Crystal  Space group  Case  Theory  Remark  Result
Ag3CuNi2Sn2  Amm2  neutral Ag vacancy (next to 4 Ag, 4 Ni and 4 Sn), 32-atom cell  PBEsol  -  density of states within about 0.4 eV of the Fermi level 0.512 states/eV per atom
PbGeSi4  P3m1  v_Si^{0} defect (site 1 of 4), 24-atom supercell  TPSS  -  density of states within about 0.4 eV of the Fermi level 0.249 states/eV per atom
TiNbAl6  Cmmm  v_Ti^{0} defect, 32-atom supercell  PBEsol  -  density of states within about 0.4 eV of the Fermi level 0.324 states/eV per atom
ZrTi2PtSi4  Pm  -  optB88-vdW  -  density of states within about 0.4 eV of the Fermi level 0.585 states/eV per atom
ZrTa3C4  P21/m  -  PBE  -  density of states within about 0.4 eV of the Fermi level 0.297 states/eV per atom; shear modulus (Hill average) 202.2 GPa; Young's modulus (Hill average) 494.4 GPa
CaCu5-type LaNi5  -  -  PBEsol  -  density of states within about 0.4 eV of the Fermi level 1.079 states/eV per atom; spin polarisation near the Fermi level -27.72 %; largest spin moment on one atom 0.316 μB
Sn2Si6C7Ge  P3m1  P_C defect (site 5 of 7), dopant: P, 14.3%  PBE  doubtful  density of states within about 0.4 eV of the Fermi level 0.199 states/eV per atom
RuCoAl2  R-3m  Sn_Al defect (next to 2 Co and 6 Ru), dopant: Sn, 6.25%  r²SCAN+rVV10  -  density of states within about 0.4 eV of the Fermi level 0.436 states/eV per atom
TaSnSe4  P-3m1  In_Ta defect, site fraction 1/4  PBE+D3(BJ)  -  density of states within about 0.4 eV of the Fermi level 0.246 states/eV per atom
C15 LaRu2  -  Pt_Ru defect, site fraction 1/16  PW91  -  density of states within about 0.4 eV of the Fermi level 1.342 states/eV per atom
LaSc  P4/mmm  -  r²SCAN  -  density of states within about 0.4 eV of the Fermi level 1.227 states/eV per atom
CoNi4Si10  Immm  -  PBE  -  density of states within about 0.4 eV of the Fermi level 0.234 states/eV per atom
ScHf3Al12  P4mm  v_Al^{0} defect (site 1 of 8), 32-atom supercell  PBE  -  density of states within about 0.4 eV of the Fermi level 0.345 states/eV per atom
CaN2  I4/mmm  C_N defect, dopant: C, 6.25%  PBE  -  density of states within about 0.4 eV of the Fermi level 0.455 states/eV per atom
Ni2SbTe2  P63/mmc  (11-20) slab, slab thickness = 3.9 Å  PBE  -  density of states within about 0.4 eV of the Fermi level 0.599 states/eV per atom
LaRh3B2  P6/mmm  v_La^{0} defect, 36-atom supercell  SCAN  -  density of states within about 0.4 eV of the Fermi level 0.397 states/eV per atom
KCo2In9  P6/mmm  neutral Co vacancy, 24-atom cell  r²SCAN  -  density of states within about 0.4 eV of the Fermi level 0.337 states/eV per atom
NbWMo2S8  P1  -  r²SCAN+D3(BJ)-ATM  doubtful  density of states within about 0.4 eV of the Fermi level 0.229 states/eV per atom
CuSn5O6  P4mm  N_O defect (site 1 of 3), dopant: N, 16.7%  rev-vdW-DF2  -  density of states within about 0.4 eV of the Fermi level 0.198 states/eV per atom
Heusler FeCo2Ge  Fm-3m  Mn_Co defect, site fraction 1/16  SCAN  -  density of states within about 0.4 eV of the Fermi level 0.256 states/eV per atom; spin polarisation near the Fermi level 38.49 %; net spin moment of the cell 45.98 μB; largest spin moment on one atom 3.054 μB
AuInSn2  P-6m2  -  PBEsol  -  density of states within about 0.4 eV of the Fermi level 0.443 states/eV per atom
TaSiAs  P4/nmm  Hf_Ta defect, site fraction 1/8  LDA  -  density of states within about 0.4 eV of the Fermi level 0.251 states/eV per atom
R8 Ge  -  -  SCAN  -  density of states within about 0.4 eV of the Fermi level 0.138 states/eV per atom
TaTiGeSi3  C2  -  r²SCAN  doubtful: the average over energy may be far from the value at the Fermi level itself, and can even change the other way  density of states within about 0.4 eV of the Fermi level 0.272 states/eV per atom